compound & space group & case & functional & remark & result & observed \\
\hline
trigonal ScIn$_{2}$N$_{3}$ & #164 & - & DFT-PBEsol & doubtful & orientationally averaged electronic relative permittivity ε$_{r}$,∞ 9.634; mean κ$_{lat}$ (T = 300 K) 10.60 W m-1 K-1; κ$_{L}$ perpendicular to c at 300 K 11.07 W m-1 K-1; κ$_{ph}$ ∥ c at 300 K 9.658 W m-1 K-1; average lattice thermal conductivity of the isotopically pure crystal at 300 K 10.61 W m-1 K-1; polarization-averaged long-wavelength refractive index 3.104 & - \\
orthorhombic BaSr$_{5}$Si$_{2}$O$_{10}$ & #42 & - & DFT-PBEsol & - & orientationally averaged electronic relative permittivity ε$_{r}$,∞ 3.604; polarization-averaged long-wavelength refractive index 1.898 & - \\
tetragonal RbMgSb & #129 & external pressure of 0.5 GPa & DFT (LDA) & doubtful & orientationally averaged electronic relative permittivity ε$_{r}$,∞ 7.796; polarization-averaged long-wavelength refractive index 2.792 & - \\
monoclinic Al$_{3}$PAsSb & #8 & - & DFT-PBEsol & doubtful & orientationally averaged electronic relative permittivity ε$_{r}$,∞ 10.19; mean κ$_{lat}$ (T = 300 K) 27.80 W m-1 K-1; average lattice thermal conductivity of the isotopically pure crystal at 300 K 28.16 W m-1 K-1; polarization-averaged long-wavelength refractive index 3.192 & - \\
rhombohedral SrCaBi$_{2}$O$_{6}$ & #146 & - & DFT-PBEsol & - & orientationally averaged electronic relative permittivity ε$_{r}$,∞ 5.138; polarization-averaged long-wavelength refractive index 2.267; birefringence Δn (n$_{e}$ − n$_{o}$) 0.005 & - \\
tetragonal Na$_{3}$H$_{2}$F & #139 & - & r2SCAN+D4 & - & orientationally averaged electronic relative permittivity ε$_{r}$,∞ 2.444; polarization-averaged long-wavelength refractive index 1.563; birefringence Δn (n$_{e}$ − n$_{o}$) -0.026 & - \\
tetragonal Au$_{2}$ZnCl$_{4}$ & #82 & - & DFT-PBEsol & doubtful & orientationally averaged electronic relative permittivity ε$_{r}$,∞ 4.773; polarization-averaged long-wavelength refractive index 2.185 & - \\
monoclinic Sr$_{2}$ZnPbTe$_{4}$ & #10 & - & DFT-PBEsol & doubtful & orientationally averaged electronic relative permittivity ε$_{r}$,∞ 11.04; polarization-averaged long-wavelength refractive index 3.322 & - \\
rhombohedral BaCa$_{2}$SeO$_{6}$ & #148 & biaxially strained by -2% in the (0001) plane & r2SCAN+D4 & - & orientationally averaged electronic relative permittivity ε$_{r}$,∞ 3.568; polarization-averaged long-wavelength refractive index 1.889; birefringence Δn (n$_{e}$ − n$_{o}$) -0.012 & - \\
rhombohedral C3S & #160 & - & AK13 & - & orientationally averaged electronic relative permittivity ε$_{r}$,∞ 2.887; polarization-averaged long-wavelength refractive index 1.699; birefringence Δn (n$_{e}$ − n$_{o}$) -0.004 & refractive index = 1.718 (hatrurite, at 589 nm, along c), size of the birefringence = 0.006 (hatrurite, at 589 nm, approximate value, natural mineral) \\
monoclinic Mg$_{2}$Sn$_{3}$O$_{8}$ & #12 & - & r2SCAN+D3(BJ)-ATM & - & orientationally averaged electronic relative permittivity ε$_{r}$,∞ 3.433; polarization-averaged long-wavelength refractive index 1.853 & - \\
tetragonal K$_{3}$H$_{2}$F & #139 & - & DFT (r2SCAN) & - & orientationally averaged electronic relative permittivity ε$_{r}$,∞ 2.352; polarization-averaged long-wavelength refractive index 1.534; birefringence Δn (n$_{e}$ − n$_{o}$) -0.008 & - \\
CaMgTl2Br5Cl & P1 & - & DFT (r2SCAN) & - & orientationally averaged electronic relative permittivity ε$_{r}$,∞ 3.659; polarization-averaged long-wavelength refractive index 1.913 & - \\
cubic BaCaScTaO$_{6}$ & #216 & - & DFT-PBEsol & - & orientationally averaged electronic relative permittivity ε$_{r}$,∞ 4.894; polarization-averaged long-wavelength refractive index 2.212; birefringence Δn (n$_{e}$ − n$_{o}$) 0.000 & - \\
orthorhombic BeZn$_{3}$Se$_{2}$Te$_{2}$ & #25 & - & LDA+U & - & orientationally averaged electronic relative permittivity ε$_{r}$,∞ 7.629; polarization-averaged long-wavelength refractive index 2.762 & - \\
tetragonal CsRbK$_{4}$Te$_{2}$H$_{2}$ & #139 & uniaxial [110] strain of -4.5%, laterally clamped & DFT-PBEsol & - & orientationally averaged electronic relative permittivity ε$_{r}$,∞ 4.137; polarization-averaged long-wavelength refractive index 2.034 & - \\
SrTaNO2 & Ima2 & - & DFT-PBEsol & doubtful & orientationally averaged electronic relative permittivity ε$_{r}$,∞ 7.916; polarization-averaged long-wavelength refractive index 2.813 & - \\
hexagonal CuCNS & #186 & - & DFT (LDA) & - & orientationally averaged electronic relative permittivity ε$_{r}$,∞ 4.936; polarization-averaged long-wavelength refractive index 2.222; birefringence Δn (n$_{e}$ − n$_{o}$) 0.551 & - \\
orthorhombic Na$_{2}$HgBr$_{4}$ & #65 & - & DFT-PBEsol & - & orientationally averaged electronic relative permittivity ε$_{r}$,∞ 3.586; polarization-averaged long-wavelength refractive index 1.894 & - \\
monoclinic Cs$_{3}$KLi$_{2}$P$_{2}$ & #6 & applied [001]–[010] shear of +3.38% & DFT-PBEsol & doubtful & orientationally averaged electronic relative permittivity ε$_{r}$,∞ 6.476; polarization-averaged long-wavelength refractive index 2.545 & - \\
triclinic Ca$_{3}$SnGe$_{2}$Te$_{6}$ & #1 & - & DFT-PBEsol & doubtful & orientationally averaged electronic relative permittivity ε$_{r}$,∞ 18.58; polarization-averaged long-wavelength refractive index 4.311 & - \\
trigonal ScAl$_{2}$F$_{9}$ & #164 & - & DFT (r2SCAN) & - & orientationally averaged electronic relative permittivity ε$_{r}$,∞ 1.956; polarization-averaged long-wavelength refractive index 1.399; birefringence Δn (n$_{e}$ − n$_{o}$) 0.005 & - \\
orthorhombic GeN & #58 & - & DFT (LDA) & doubtful & orientationally averaged electronic relative permittivity ε$_{r}$,∞ 6.656; polarization-averaged long-wavelength refractive index 2.580 & - \\
monoclinic Rb$_{2}$TeBr$_{3}$Cl$_{3}$ & #8 & - & DFT-PBEsol & - & orientationally averaged electronic relative permittivity ε$_{r}$,∞ 3.778; polarization-averaged long-wavelength refractive index 1.944 & - \\